Computed values

Compound & Space group & Functional & Plasma frequency [eV] & rms band velocity at the Fermi level [×10⁵ m/s] & Bulk resistivity × electron mean free path [×10⁻¹⁶ Ω m²] & Lowest plasma frequency ω$_p$ [eV] & Drude plasma energy (maximum over directions) [eV] & ρλ product along the best axis [×10⁻¹⁶ Ω m²] \\
\hline
AuY$_2$ & Pnma & r2SCAN & 2.36 & 2.56 & 25.4 & 2.09 & 2.50 & 22.1 \\
LaAu5 & P6/mmm & r2SCAN & 5.08 & 7.44 & 15.5 & 3.75 & 7.01 & 8.77 \\